DFT results

boron at the Σ7 (321)[-111] symmetric tilt grain boundary in body-centered cubic molybdenum, one solute atom per 0.93 nm² / r2SCAN (remark: not checked against measurements) / free-surface segregation energy from an interstitial site in bulk Mo (negative if bound), solute left where the cleavage finds it -2.12 eV